First-principles data

| Formula | Symmetry | Case | Method | Remark | Conduction band minimum below the vacuum level [eV] | experimental value |
|---|---|---|---|---|---|---|
| GeTiO3 | R-3 | sheet, 1 layer | rev-vdW-DF2 | - | 4.07 | - |
| fergusonite YNbO4 | C2/c | (010) face, 16.4 Å slab | DFT (PBE) | - | 3.78 | - |
| TiO2-B | - | (100) face, 17.6 Å slab | vdW-DF-cx | - | 4.71 | TiO2 (phase not stated): electron affinity = 4.1 eV (from conduction band minimum versus vacuum) |
| MgAl2H8 | P-3m1 | sheet, N = 3 layers | HSE06 hybrid DFT | - | 2.78 | - |
| GeSi3 | Pmn21 | (010) face, slab thickness 7.8 Å, H-passivated | DFT (PBEsol) | - | 3.63 | - |
| Pb4Se3Te | C2/m | (100) surface, 14.3 Å film | revPBE | doubtful: the cells may differ in a second way, such as a distortion that only some of them made, so their differences needn't come from the stated change | 3.95 | - |
| Sc2GaN3 | P-3m1 | (10-10) face, 5.5 Å slab | DFT (PBE) | - | 3.32 | - |
| monoclinic ZnWO4 | - | (010) face, 11.6 Å slab | DFT (PBE) | - | 4.21 | - |